Computed values

tetragonal FeIrNi6 [P4/mmm, No. 123] / PBEsol / DOS near EF (about ±0.2 eV): 1.476 states/eV per atom / DOS spin polarization near EF: -46.43 % / max. atomic spin moment ms: 2.869 μ_B / M_orb for the most magnetic atomic species: 0.044 μ_B / shear modulus (VRH average): 100.2 GPa / E_VRH: 263.1 GPa
TiZr2N [Immm] / r2SCAN / DOS near EF (about ±0.2 eV): 0.643 states/eV per atom / average band velocity magnitude at EF: 3.164 10⁵ m/s
orthorhombic NbWCoCu [Pmm2, No. 25] / r2SCAN / DOS near EF (about ±0.2 eV): 0.673 states/eV per atom / average band velocity magnitude at EF: 3.732 10⁵ m/s
VMo5N3 [P3m1] / PBEsol / DOS near EF (about ±0.2 eV): 0.611 states/eV per atom / shear modulus (VRH average): 97.79 GPa / E_VRH: 265.9 GPa / elastic constant C11: 431.6 GPa / elastic constant C12: 256.8 GPa / elastic constant C13: 244.8 GPa
Ti2Ir2Co2CdGa [P-4m2], on the lattice of Ti2Ir2Co2ZnGa / r2SCAN / DOS near EF (about ±0.2 eV): 0.337 states/eV per atom / DOS spin polarization near EF: 57.82 % / shear modulus (VRH average): 73.84 GPa / E_VRH: 201.3 GPa / elastic constant C11: 388.4 GPa / elastic constant C12: 120.5 GPa
monoclinic TiMnTe4 [C2/m, No. 12], 8 GPa / r²SCAN+SOC / DOS near EF (about ±0.2 eV): 0.386 states/eV per atom / max. atomic spin moment ms: 3.520 μ_B / maximum absolute m_orb over all atomic sites: 0.066 μ_B
monoclinic TlFeSe2 [C2/m, No. 12], under uniaxial strain of -1% in the [010] direction / HSE03 (remark: not the ground state; doubtful: this method may have relaxed the cell to another structure than the given one) / DOS near EF (about ±0.2 eV): 0.292 states/eV per atom
cubic WRhCoCu [F-43m, No. 216] / PBEsol+SOC / DOS near EF (about ±0.2 eV): 0.919 states/eV per atom / maximum absolute m_orb over all atomic sites: 0.036 μ_B